HISS run on a Ga dangling bond (backed by three N) near the interface of SiO2 on the polar faces of GaN, 0.7 Å into the GaN from interface 1, the Ga face, (0001), of GaN against SiO2, total charge 0, reaction: among the atoms of Ga-H + HF, a step that breaks Ga-O and F-H and forms Ga-F and H-H (remark: one path at one site in one model; the H2 is bound to the site; an end point may not be fully relaxed; the path dips below its end; not checked against measurements) finished: E_final − [E(isolated neutral passivated site) + E(HF, gas)] = -0.75 eV